DFT results

optB88-vdW run on Pd5InGe [#123], neutral germanium-site vacancy, 28-site supercell, all Δμ = 0 relative to the elemental phases (remark: doubtful: it includes the strain energy of another functional's geometry) finished: formation energy E_f = 2.71 eV
DFT-r2SCAN run on Mg2NiAl3 [#194], neutral magnesium-site vacancy, 36-site supercell, all Δμ = 0 relative to the elemental phases finished: formation energy E_f = 1.40 eV
optB86b-vdW run on ordered Cd0.5Hg0.25Zn0.25Se [#38], neutral mercury-site vacancy, 32-site supercell, all Δμ = 0 relative to the elemental phases (remark: doubtful: it includes the strain energy of another functional's geometry) finished: formation energy E_f = 1.79 eV
WC run on Ga6AlP3As4 [#44], neutral gallium-site vacancy (site 6 of 6), 28-site supercell, all Δμ = 0 relative to the elemental phases (remark: doubtful: it includes the strain energy of another functional's geometry) finished: formation energy E_f = 3.65 eV
DFT-HSE06 run on CaMgNiGe2 [#119], neutral nickel-site vacancy, 25-site supercell, all Δμ = 0 relative to the elemental phases (remark: doubtful: it includes the strain energy of another functional's geometry) finished: formation energy E_f = 0.97 eV
rVV10 run on Ga8TeSe6S [P3m1], neutral Ga vacancy (site 6 of 8), 48-atom cell, from the pure elements finished: formation energy E_f = 1.24 eV
DFT-PBEsol run on CoNiInSb [#51], neutral indium-on-antimony antisite, 32-site supercell, all Δμ = 0 relative to the elemental phases finished: formation energy E_f = 0.68 eV
MACE-MPA-0 (machine-learned potential) run on Hf6Al2N [#225], neutral interstitial carbon atom, 36-site supercell, all Δμ = 0 relative to the elemental phases finished: formation energy E_f = -0.21 eV
DFT-r2SCAN run on Fe2CoPt3Ni2 [Pmmm], neutral Pt vacancy (next to 4 Fe, 4 Ni and 4 Pt), 32-atom cell, from the pure elements finished: formation energy E_f = 2.16 eV
DFT-PBEsol run on BaSrPt [#156], neutral strontium-site vacancy, 27-site supercell, all Δμ = 0 relative to the elemental phases finished: formation energy E_f = 2.60 eV
DFT-HSE06 run on La3Rh2CuIn3 [#157], neutral copper-on-indium antisite, 27-site supercell, all Δμ = 0 relative to the elemental phases (remark: doubtful: it includes the strain energy of another functional's geometry) finished: formation energy E_f = 1.10 eV
PET-OMat-S (machine-learned potential) run on BaSi6 [#63], neutral silicon interstitial, 28-atom supercell, Si-rich conditions finished: formation energy E_f = 1.89 eV
DFT-r2SCAN run on Y5Ni2Sn [#69], neutral tin-on-nickel antisite, 32-site supercell, all Δμ = 0 relative to the elemental phases finished: formation energy E_f = -1.06 eV
DFT-HSE06 run on RuIr6Ga [P4/mmm], neutral B interstitial, 32-atom cell, from the pure elements (remark: doubtful: it includes the strain energy of another functional's geometry) finished: formation energy E_f = -0.23 eV
DFT-r2SCAN run on Zr4CoPd [#124], neutral palladium-site vacancy, 24-site supercell, all Δμ = 0 relative to the elemental phases finished: formation energy E_f = 2.50 eV
r²SCAN+D3(BJ) run on NbMo3S2Se6 [#8], neutral sulfur-on-selenium antisite (site 2 of 6), 24-site supercell, all Δμ = 0 relative to the elemental phases finished: formation energy E_f = -0.46 eV
PET-OMat-S (machine-learned potential) run on ordered Sr0.25Ca0.75Au [#123], neutral calcium-site vacancy (site 2 of 3), 32-site supercell, all Δμ = 0 relative to the elemental phases finished: formation energy E_f = 1.29 eV
DFT (LDA) run on LaCu2O4 [I41/a], neutral La vacancy, 28-atom cell, from the pure elements (remark: doubtful: it includes the strain energy of another functional's geometry) finished: formation energy E_f = 10.87 eV
DFT-HSE06 run on ordered Sc0.375Ga0.125Al0.5N [#8], neutral interstitial copper atom, 32-site supercell, all Δμ = 0 relative to the elemental phases (remark: doubtful: it includes the strain energy of another functional's geometry) finished: formation energy E_f = 5.37 eV
optB88-vdW run on Ti3SnH [#221], neutral hydrogen-site vacancy, 35-site supercell, all Δμ = 0 relative to the elemental phases (remark: doubtful: it includes the strain energy of another functional's geometry) finished: formation energy E_f = 1.06 eV
MACE-MPA-0 (machine-learned potential) run on MgNbPt2 [#123], neutral niobium-site vacancy, 32-site supercell, all Δμ = 0 relative to the elemental phases finished: formation energy E_f = 2.31 eV
DFT-HSE06 run on Ag2CuSn [#123], neutral copper-on-tin antisite, 32-site supercell, all Δμ = 0 relative to the elemental phases (remark: doubtful: it includes the strain energy of another functional's geometry) finished: formation energy E_f = 0.07 eV
DFT-PBEsol run on Sc6NbO12 [#148], neutral scandium-site vacancy, 38-site supercell, all Δμ = 0 relative to the elemental phases finished: formation energy E_f = 11.74 eV
N12 run on Ga6N3P2As [#6], neutral phosphorus-site vacancy (site 1 of 2), 24-site supercell, all Δμ = 0 relative to the elemental phases (remark: doubtful: it includes the strain energy of another functional's geometry) finished: formation energy E_f = 2.48 eV